Compound & System & Functional & Result \\
\hline
gaseous P(CF3)3⁻ & doublet, anion of: tris(trifluoromethyl)phosphine & ωB97X-D3(BJ) & shortest central atom–ligand distance d(P–C) 1.886 Å; max. central atom-ligand distance d(P-C) 2.021 Å; θ_min(C–P–C) 90 degrees; widest angle at phosphorus between two P–C bonds 146 degrees \\
gaseous PMe2(iBu) & - & PBE0-D3(BJ) & d_min(P-C), central atom to ligand 1.840 Å; longest phosphorus-carbon distance from centre to ligand 1.849 Å; intrinsic atomic orbital (IAO) charge of the central P atom 0.55 e; q(P) of the central atom from Bader analysis 1.53 e \\